DFT results

Compound	Symmetry	System	Theory	VBM depth below vacuum [eV]
Cl4Cs2O2Os	I4/mmm, tetragonal	(100) facet, 10.8 Å thick film	r2SCAN+rVV10	6.01
monoclinic ScOF	P21/c	(010) surface, 10.2 Å film	HSE06 hybrid DFT	4.66
Cl2MoO2	Pmc2_1, orthorhombic	two-dimensional structure, 1 monolayer	LAK	8.55
O4SbSc	P2_1/c, monoclinic	(001) facet, 5.3 Å thick film	r2SCAN+D3(BJ)	7.21